Measurements on SiC (3C) find a band gap of 2.3 eV (indirect; same value listed for 0 K and room temperature). SiC in R-3 was studied in r2SCAN meta-GGA, where its theoretical VBM–CBM gap equals 3.33 eV.
Within HSE06 hybrid DFT, InGaAs2 in I-42d is found to have a net spin moment of 0.00 Bohr magnetons per atom.
Within r2SCAN meta-GGA, tetragonal Al2AuCuTe4 in #121 is found to have a volume of 28.6 Å³ per atom.
Within DFT (PBEsol), BaNi4 in P-3 (remark: the magnetic order is undecided) is found to have a max. atomic moment of 0.66 μ_B, a magnetization of 0.25 T, a modulus of the electron spin polarization P(E_F) of 66 % and a magnetic energy difference ΔE = E_other − E_FM (lowest-energy other order) of 0.0 meV per magnetic atom.
cubic Al2OY6 in #225 was studied in DFT (PBEsol), where its volume equals 23.5 Å³ per atom.
Pb3Cd2O8 in P63mc was studied in r2SCAN meta-GGA, where its theoretical VBM–CBM gap equals 0.38 eV.
the (1 0 1) orthorhombic OsS2 surface in #58 was studied in r2SCAN meta-GGA, where its surface formation energy equals 1.27 J/m^2.
LiGdTi2O6 in Cmc21 was studied in r2SCAN meta-GGA, where its rigidity modulus equals 70 GPa and its Young's modulus E equals 181 GPa.
monoclinic AlFe4Ge in #12 was studied in r2SCAN meta-GGA, where its volume equals 12.4 Å³ per atom.
rhombohedral B4HfOSc2 in #166 (spin-orbit: if heavy) was studied in the Boltzmann equation for a metal (r2SCAN, scaled by Ziman's formula, with PBEsol's spin-orbit correction), where its r2SCAN Ziman electron-phonon resistivity at 77 K, SOC-corrected where applicable equals 0.76 uOhm cm.
Ag2CdGeTe4 in Pc was studied in derived from AMSET without the carriers' screening of phonons (r2SCAN's bands fitted to HSE06's, with spin-orbit coupling), and from the phonons' Boltzmann equation (r2SCAN), where its dimensionless figure of merit at 900 K, optimized over hole concentration, with the phonon thermal conductivity scaled from 300 K equals 2.20.
Within r2SCAN meta-GGA, Pb2La2O7 in Fd-3m is found to have a theoretical VBM–CBM gap of 1.43 eV.
trigonal AsCdF7Hg2 in #159 was studied in r2SCAN+rVV10, where its theoretical VBM–CBM gap equals 1.91 eV.
Within r2SCAN meta-GGA, orthorhombic B2Dy3Er3Pb2 in #38 is found to have a volume of 25.1 Å³ per atom.
Within r2SCAN+rVV10, Heusler Ru2SnTi in #225 is found to have a volumetric mass density of 10.11 g cm⁻³ and an atomization energy per atom of 6.11 eV/atom.
Within r2SCAN+rVV10, InAsS in P21/m is found to have an E_form of -0.46 eV/atom.